First-principles data

1. yttrium nickel oxide (YNi$_7$O$_{12}$) in No. 204: DFT-r2SCAN largest atomic moment 0.92 μB, magnetisation 0.45 T, size of the spin polarisation at Fermi level 78 %, lead of parallel spins over the best other order 7 meV per magnetic atom
2. intermetallic Ta$_3$Mo$_2$Os in No. 164: DFT-r2SCAN density 15.65 g/cm³, energy above competing phases 1 meV/atom, cohesive energy 7.58 eV/atom, states at Fermi level 0.52 per eV per atom
3. AgZn$_2$O(BO$_3$) in No. 14: DFT-r2SCAN formation energy -1.6 eV per atom
4. (011) MnP-type RhAs surface: DFT-PBEsol surface energy 0.9 J/m²
5. yttrium tungsten carbide (YWC$_2$) in No. 62: DFT-r2SCAN elongation of the equilibrium shape 1.04, flatness of the equilibrium shape 1.07, share of the equilibrium shape on its main form of face 23 %, mean surface energy of the equilibrium shape 1.979 J/m², formation energy of a 5 nm particle -0.182 eV per atom, sphericity of the equilibrium shape 0.96
6. strontium terbium selenide (SrTb$_2$Se$_4$) in No. 62, (100) surface plane: DFT-r2SCAN surface energy 0.5 J/m²
7. monoclinic lutetium metaphosphate in #9: DFT-r2SCAN magnetic moment 0.0 μB per atom
8. Fe2NiB in Pnma, (121) surface: DFT-r2SCAN surface energy 2.5 J/m²
9. barium copper sulfide (Ba$_2$Cu$_2$S$_3$) in No. 12, Mg$_{i}$ defect: r2SCAN+rVV10, against HSE06's band edges defect's donor level, below the conduction-band bottom 0.69 eV, defect's deepest level, from the nearer band edge 0.69 eV
10. ilmenite-type ZnTiO3 in R-3: DFT-HSE06 formation energy -2.5 eV per atom; vs measured: formation enthalpy -309.1 kcal/mol (298 K)
11. intermetallic BaAg$_2$Au$_3$ in No. 63: DFT-r2SCAN bulk modulus 61 GPa
12. Fe6Ga2Al in P-3m1, (10-10) surface: DFT-r2SCAN work function 4.5 eV
13. PrMnO4 in I41/amd: r2SCAN+rVV10 (remark: 4f moments left out) largest atomic moment 1.43 μB, magnetisation 0.00 T, lead of parallel spins over the best other order -8 meV per magnetic atom
14. (111) Ag surface: RPBE (remark: relaxed again to a volume 10% larger than its try's) adsorption energy of H by RPBE 0.36 eV
15. Ag$_{16}$CuBe$_7$Ge$_8$S$_{32}$ in No. 82: DFT-r2SCAN formation energy -0.5 eV per atom
16. ilmenite-type ZnSnO$_3$: r2SCAN, under hydrostatic pressure bulk modulus under hydrostatic pressure 166 GPa
17. sillenite-type Bi$_{12}$GeO$_{20}$: the study of doping limits (r2SCAN, against HSE06's band edges) n-type doping limit below the conduction-band bottom 0.62 eV, p-type doping limit above the valence-band top 1.22 eV
18. rock-salt CoO in No. 225: r2SCAN+rVV10 magnetic moment 0.0 μB per atom
19. Rb$_8$Li$_8$Mg$_7$NiO$_{16}$ in No. 8: DFT-r2SCAN volume 14 Å³ per atom
20. (110) wurtz-stannite AgCd$_2$GaS$_4$ surface: DFT-r2SCAN (remark: on (110), C next to Cd, H to S) energy of CH4's fragments side by side in r2SCAN 1.52 eV
21. intermetallic Ce$_2$Rh$_3$Bi$_5$ in No. 36: DFT-r2SCAN (remark: the magnetic order is undecided) magnetic moment 0.0 μB per atom
22. lutetium copper oxide (LuCuO$_3$) in No. 62: r2SCAN+U density 8.76 g/cm³, energy above competing phases 72 meV/atom
23. (101) CrB-type ScSi surface in No. 63: DFT-r2SCAN surface energy 1.3 J/m²
24. Na$_2$Ba$_2$FeTi$_3$Si$_4$O$_{18}$ in No. 1: r2SCAN+U density 4.01 g/cm³, energy above competing phases 18 meV/atom